{"compound": "beta-silicon nitride", "system": "C replacing N (site 2 of 2), 1 in 16", "method": "PBEsol", "calculated widest gap near the Fermi level [eV]": 3.021, "calculated gap between filled and empty levels [eV]": 0.385, "experimental value": "undoped Si3N4 (amorphous): band gap 5.0 eV (approximate value)"}
{"compound": "Mg2GeO4", "space_group": "P-3m1", "method": "PBE+D3(BJ)", "calculated widest gap near the Fermi level [eV]": 3.304, "calculated gap between filled and empty levels [eV]": 3.304, "experimental value": "Mg2GeO4 (spinel, Fd-3m): optical gap 5.1 eV (film, spectroscopic ellipsometry)"}
{"compound": "SnSi3C4", "space_group": "R3m", "system": "N substituting for C (site 1 of 2), under -0.5% of biaxial strain in the (111) plane (on the ordered crystal's own axes), 1 in 16", "method": "PBEsol", "calculated widest gap near the Fermi level [eV]": 1.414, "calculated gap between filled and empty levels [eV]": 0.000}
{"compound": "Ge3Si3N8", "space_group": "P-6", "system": "C replacing N (next to 3 Si), 1 in 16", "method": "PBE", "calculated widest gap near the Fermi level [eV]": 1.272, "calculated gap between filled and empty levels [eV]": 0.561}
{"compound": "wurtzite InN", "space_group": "P63mc", "method": "r²SCAN+D3(BJ)-ATM", "calculated widest gap near the Fermi level [eV]": 0.221, "calculated gap between filled and empty levels [eV]": 0.000, "experimental value": "band gap 0.68 eV (300 K, direct)"}
{"compound": "BiSbSe3", "system": "I substituting for Se (next to 3 Sb) in a sheet, 1 in 21", "method": "BLYP+D3", "calculated widest gap near the Fermi level [eV]": 0.788, "calculated gap between filled and empty levels [eV]": 0.000}
{"compound": "Pb2HfTiO6", "space_group": "Pmm2", "system": "Cl substituting for O (next to 1 Hf and 1 Ti), 16.7% Cl", "method": "HSE06", "calculated widest gap near the Fermi level [eV]": 1.419, "calculated gap between filled and empty levels [eV]": 0.188}
{"compound": "CdMgO2", "space_group": "P3m1", "method": "PBE", "calculated widest gap near the Fermi level [eV]": 0.811, "calculated gap between filled and empty levels [eV]": 0.811}